We ran HSE06 on a neutral S vacancy in TlPt2S3 (space group P-3m1) (S-rich) and found that its formation energy E_f is 2.57 eV.